1. hydroxylated α-cristobalite SiO₂(101) (single silanols, 4.9 OH/nm²), band of the bend of OH bonded to Si (mixed with the Si-O stretch of OH bonded to Si; motion of the slab's own bonds; 2 modes per cell) at the reacting site before the step Mo(CO)6 → Mo(CO)5* + CO, cell area 1.6 nm²: rev-vdW-DF2 (remark: such values missed their lab check in r2SCAN+rVV10) intensity-weighted average harmonic wavenumber 975 cm-1